First-principles data

When the aqueous cleavage of the As-O bond of As(OH)2-OAs(OH)2 (a cluster model of the native oxide of a III-V compound of As) by water (microsolvated by 3 additional waters, in pure water, associative channel) is calculated with ωB97M-V/SMD//B3LYP-D4 (remark: this method missed its lab check), the electronic energy of the reactant complex relative to the isolated reactants is -38.9 kJ/mol, the electronic energy change from the separated reactants to the first transition state (forming the As-O bond) is 40.1 kJ/mol, the relative electronic energy of the adduct intermediate (separated reactants set to zero) is 39.4 kJ/mol and the ΔE_el(separated reactants → product complex) is -39.1 kJ/mol.
When gaseous InMe(nPr) (name: methyl(propyl)indium) is calculated with ωB97M-V//ωB97X-D3(BJ), the In 5p character of the added electron's orbital in the geometry-optimised anion is 38 %, the In 5s character of the added electron's orbital in the geometry-optimised anion is 29 %, the C 2p character of the added electron's orbital in the geometry-optimised anion is 20 %, the H 1s character of the added electron's orbital in the geometry-optimised anion is 4 %, the C 2s character of the added electron's orbital in the geometry-optimised anion is 4 % and the fraction of the relaxed anion's excess-electron orbital outside the occupied free-atom shells is 5 %.
When randomly distributed Si vacancies in cubic CoSi2 [Fm-3m] (concentration 4% on the silicon sublattice, 2.9 per 100 sites overall, frozen ions, orientationally averaged) is calculated with PBEsol + Kubo-Greenwood (remark: not checked against measurements), the ρ_res is 55.8 μΩ·cm and the ρ_res/c (c = defect concentration) is 19 μΩ cm per % of sites.
We ran r2SCAN+rVV10 on one HF molecule in a-SiO2 with OH:Si = 1:6 (Si36O75H6 cell) (most stable site in a single supercell, center 2.51 Å from the nearest unperturbed host atom, shortest guest–host distance d(H–O) = 1.81 Å, static) (remark: the glass is a bond-switching model) and found that its highest harmonic frequency of the guest (host atoms fixed) is 3630 cm^-1, its harmonic wavenumber ν̃ of the 2nd highest guest mode in a rigid glass matrix is 730 cm^-1, its 3rd highest harmonic vibrational wavenumber of the guest in the rigid glass is 540 cm^-1, its 4th largest harmonic wavenumber of the guest species with the host immobilized is 160 cm^-1, its 5th largest harmonic wavenumber of the guest species with the host immobilized is 130 cm^-1 and its 6th largest harmonic wavenumber of the guest species with the host immobilized is 90 cm^-1.
When the reaction Cl* + H* → HCl(g) (recombinative desorption) at an atom of a step's edge and the lower terrace's nearest (C-Cl and Si-H) on otherwise hydrogen-covered (0001) face of 4H-SiC with bilayer steps (2.62 nm² supercell) is calculated with r2SCAN+rVV10, the d(Cl–H) at the TS (bond formed) is 1.87 Å, the d(Si–H) at the TS (bond cleaved) is 1.58 Å, the d(C–Cl) at the TS (bond cleaved) is 2.97 Å and the lower bound on the imaginary mode frequency at the first-order saddle point is 694 cm^-1.
We ran ωB97M-V/SMD//B3LYP-D4 on the Si–N bond-breaking reaction between OH⁻ and a cluster mimicking silicon nitride (Si(NH2)F2-NH2) under aqueous conditions (3 extra explicit H2O, [etchant] = 1 M, associative pathway) (remark: this method missed its lab check; ωB97M-V's Si-N barriers are far below those from measured etch rates) and found that its Gibbs free energy barrier at 25 °C (largest rise from the reactants or any preceding minimum) is 42.3 kJ/mol, its per-bond log10 TST rate (rate in s⁻¹) for 1 M etchant at T = 25 °C is 5.4 and its log_10 of the per-bond second-order Eyring rate constant (M⁻¹ s⁻¹) at 25 °C in the dilute limit is 5.4.
When Cu self-diffusion along the coincidence interface of Cu(111) with two sheets of 2H-MoS2 (matched at 19:12 surface cells, rotated by 6.6°, MoS2 strained by -0.2% and -0.2%) is calculated with rev-vdW-DF2 (remark: the same calculation in r2SCAN missed its lab check; an idealized interface), the Cu vacancy migration energy along [-101] is 0.73 eV, the Cu vacancy migration energy along [1-21] is 0.73 eV, the E_m(Cu_i) along [-101], self-interstitial is 0.90 eV and the E_m(Cu_i) along [1-21], self-interstitial is 0.90 eV.
We ran HSE06 ΔSCF on r2SCAN+rVV10 geometries on an In atom (in Cl3HHfInO2; bonded to 2 O, and to 2 O of the surface) of the adsorbed product of the step In-O-H* + HfCl4 → In-O-HfCl3* + HCl (earlier: InMe3 binds at O-H and loses Me as CH4, then H2O replaces the grafted group's Me with OH, releasing CH4 (twice)) on α-cristobalite SiO2(101) with 4.9 single silanols per nm² (coverage 0.61 per nm²) (remark: not checked against measurements; the product may have lower forms) and found that its binding-energy shift ΔE_B of the In 3d5/2 peak from In with 3 C neighbours in trimethylindium vapour is 1.04 eV.
When an O atom (bonded to 2 In, 1 Ga and 1 Zn at 1.87 to 2.43 Å) in amorphous indium gallium zinc oxide with an atomic ratio of In:Ga:Zn = 10:1:1 (undefected host, quenched structure no. 4) is calculated with r2SCAN with semicore states (remark: such values missed their lab check; a learned potential made the glass), the C_Q(¹⁷O) is 2.02 MHz.
We ran PBEsol on r2SCAN geometries on an extra Ru atom in amorphous Ti37Al27C36 (relaxed from the largest voids, mean over sites) (remark: the same calculation in r2SCAN missed its lab check; a learned potential made the glass; the glass settled further at some sites; single hops understate the barrier to diffusion) and found that its min E_m (single hop) is 1.07 eV and its E_sol at the TS of the minimum-barrier hop (vs. bulk Ru) is 0.17 eV.
When zinc blende AlN with Sc on 45.8% of the cation sites (stress-free, one quasi-random Al26Sc22N48 cell) is calculated with HSE06 on r2SCAN+rVV10 geometries (remark: this method missed its lab check), the computed E_gap (counting any defect levels) is 3.9 eV.
We ran r2SCAN on an O atom (bonded to 2 Ga and 1 Zn at 1.80 to 2.00 Å) in InGaZnO4 (amorphous) (undefected host, quenched structure no. 4) (remark: such values missed their lab check; a learned potential made the glass) and found that its C_Q(¹⁷O) is 5.75 MHz and its η_Q is 0.26.
When gaseous TeH(NEtMe) (name: (ethylmethylamido)hydridotellurium) is calculated with ωB97M-V without VV10//ωB97X-D3(BJ), the permanent electric dipole moment is 0.91 D.
We ran PBEsol ΔSCF on r2SCAN+rVV10 geometries on an O atom (bonded to C, and to Mo of the surface) of intact adsorbed CO2 on Mo(110)-(2×1) with 0.5 ML of O in threefold hollow sites (coverage 0.89 × 10¹⁴ cm⁻²) (remark: not checked against measurements) and found that its O 1s XPS chemical shift referenced to O bonded to C in the free CO2 molecule after addition of the adsorbate-free surface's work function is -5.58 eV.
We ran HISS on Si dangling bond with two Si and one O back bonds near the Si(001)/HfO2 interface (0.4 Å into the Si from interface 1, the upper (001) face of Si against HfO2, total charge 0, reaction: Si• + HF → Si-F + H) (remark: one path at one site in one model; the released atom ends up bonded, not free; an end point may not be fully relaxed; more than one step, with one saddle converged; not checked against measurements) and found that its reverse barrier is 1.26 eV.
We ran r2SCAN on an O atom (bonded to 1 In and 2 Ga; 3.22 Å from the defect) at an O vacancy (charge 0; the missing O was bonded to 1 In and 2 Ga; nearest metals In at 1.5 Å, Ga at 1.8 Å, Ga at 2.5 Å, Ga at 3.4 Å and Ga at 3.7 Å) in amorphous indium gallium oxide with an atomic In:Ga ratio of 1:5 (remark: such values missed their lab check; a learned potential made the glass) and found that its C_Q(¹⁷O) is 4.70 MHz and its η_Q is 0.79.
We ran ωB97X-D3(BJ) on the gas-phase protolysis Ga(CH3)3 + N2H4 → Ga(NH2NH)(CH3)2 + CH4 and found that its S(products) − S(reactants) at 298 K and 1 bar is -24.3 J/(mol K) and its reaction zero-point energy change ΔE_ZPE is -1.1 kJ/mol.
We ran ωB97M-V//ωB97X-D3(BJ) on the gas-phase dissociative ionization e⁻ + Ni(CO)2(py) → Ni(CO)(py) + CO⁺ + 2 e⁻ (py: pyridine) (remark: not checked against measurements) and found that its thermochemical reaction threshold ΔE(0 K) is 15.26 eV.
We ran B3LYP-D4/C-PCM on the intermediate in the aqueous oxidation of the Si-H bond of SiH(SiH3)2-H (a cluster model of silicon) by H2O2 with F⁻ (3 further explicit waters, etchant at 1 mol/L, its parts already together, multistep oxidation; at this point: adduct) and found that its Si–H distance to the leaving group is 1.491 Å, its d(Si–F) of the new bond is 1.918 Å and its angle between the newly formed bond and the leaving-group bond is 86 deg.
When antipolar orthorhombic (Pbca) HfO2 with Si on 6.25% of the cation sites, with the dopants filling adjacent cation planes in turn, normal to the polar phase's c axis (stress-free, Hf30Si2O64 cell) is calculated with PBEsol (remark: not checked against measurements), the energy difference from the polar Pca2_1 phase, E − E(Pca2_1) is 14.6 meV per formula unit.
We ran ωB97M-V//ωB97X-D3(BJ) on gaseous GeCl2(PMe3) (name: dichloro(trimethylphosphine)germanium) and found that its ΔE_relax (cation, neutral geometry → cation geometry) is -0.59 eV.
When the O adatom on W(110) (1.8 O atoms per nm², energetically preferred site) is calculated with BEEF-vdW on rescaled rev-vdW-DF2 geometries (remark: the same calculation in rev-vdW-DF2 missed its lab check on pure metals), the oxygen chemisorption energy (gas reference: H2O minus H2, exothermic negative) is -1.79 eV.
We ran HSE06 (partly with r2SCAN force constants) + T-matrix and Boltzmann transport on a Nb atom occupying an Al lattice site (Nb_Al) in sapphire (Al2O3) (RTA at 300 K, q = -1, S = 3/2, n_def = 1×10²⁰ cm⁻³, without phonon–carrier scattering) (remark: the same calculation in r2SCAN missed its lab check on dopants that give free carriers; the defect's scattering is probably a little low; leaves out scattering by the defect's spin or reorientation) and found that its 50% accumulation frequency of the lattice thermal conductivity is 3.9 THz and its MFP below which phonons contribute 50% of the lattice thermal conductivity is 43 nm.
We ran LAK on r2SCAN geometries on an O atom (bonded to 3 In and 1 Ga at 1.83 to 2.60 Å) (the higher in coupling of 2 such) in amorphous indium gallium oxide with an atomic In:Ga ratio of 2:1 (undefected host, quenched structure no. 2) (remark: such values missed their lab check; a learned potential made the glass) and found that its C_Q(¹⁷O) is -3.25 MHz.
When the reaction ethanedithiol → C2H5S2* + H* (by C-H scission; ethanedithiol = 1,2-ethanedithiol) on pristine Ru(0001) (1.01 nm² supercell, gas pressure 10 Pa) is calculated with transition-state theory on r2SCAN+rVV10 (remark: this method missed its lab check on sticking probabilities; with estimated vibrations), the log10 of the site-normalized net reaction rate in s⁻¹ at 150 °C, with competing channels neglected is 4.4, the log10 of the site-normalized net reaction rate in s⁻¹ at 250 °C, with competing channels neglected is 4.4, the log10 of the site-normalized net reaction rate in s⁻¹ at 350 °C, with competing channels neglected is 4.3 and the log10 of the site-normalized net reaction rate in s⁻¹ at 450 °C, with competing channels neglected is 4.3.
When substitutional Cl (Cl_Si) in Si (overall spin moment 0 μB when the defect charge is +1, 1 μB when it is 0) is calculated with HSE06 (remark: the spin is unsure; may be a broken-symmetry spin state; from an extrapolated curve; such barriers missed their lab check, and real ones can be far lower), the classical hole capture barrier at charge 0 from the configuration coordinate diagram is 1.90 eV.
When Mo(PF3)4/MoSi2(110) (tetragonal phase, Mo/Si-terminated) is calculated with r2SCAN+rVV10//rev-vdW-DF2 (remark: the same calculation in rev-vdW-DF2 missed its lab check), the E_form using solid Mo and HF, PH3 and H2 gases as references is -10.53 eV.
We ran non-spin-polarized r2SCAN+rVV10//rev-vdW-DF2 in VASP on the reaction NH3* + I* → NH2* + HI* on TiN(100) (remark: the same calculation in rev-vdW-DF2 missed its lab check; these minima needn't be the lowest) and found that its E_a,fwd (from the adjacent pre-TS minimum) is 2.506 eV and its reverse E_a from the product-side minimum next to the TS is 0.006 eV.
We ran r2SCAN+rVV10//rev-vdW-DF2 on Al(C2H5)3I adsorbed on Al-terminated Al3Ti(110) (remark: the same calculation in rev-vdW-DF2 missed its lab check) and found that its E_form using solid Al and CH4, HI and H2 gases as references is 2.28 eV.
When Pca21-phase ZrO2 doped with 12.5% Y and 6.25% Si (cation-site basis) and containing 3.12% compensating O vacancies (O-site basis) (no applied stress, one quasirandom Zr26Y4Si2O62 supercell, single-domain homogeneous reversal, Pbcm-mediated, O crossing from one side of the cation planes to the other) is calculated with r2SCAN+rVV10 (remark: not checked against measurements), the polarization switching barrier is 171.6 meV per formula unit, the reaction energy of polarization switching, E_final − E_initial, without dopant rearrangement is 30.8 meV per formula unit and the ½ΔP on switching, c-axis component is 76.5 μC cm⁻².
When H absorbed interstitially just under the (111) surface of Rh (weakest-bound of 6 H_ads per cell (10.6 nm⁻²) taken to its lowest-energy site with depth between 2.15 and 4.3 Å, the rest remaining H_ads) is calculated with rev-vdW-DF2, the magnitude of the largest host-atom displacement from all H in the simulation cell is 0.07 Å and the lattice distortion energy of the host per cell, induced by all H atoms together is 0.17 eV.
We ran CCSD(T)//ωB97X-D3(BJ) on the gas-phase dissociative ionization e⁻ + Zr(MeCp) → Zr⁺ + MeCp + 2 e⁻ (remark: not checked against measurements; a ground state's spin is unsure; an atom's spin-orbit lowering may be too small) and found that its thermochemical reaction threshold ΔE(0 K) is 10.60 eV.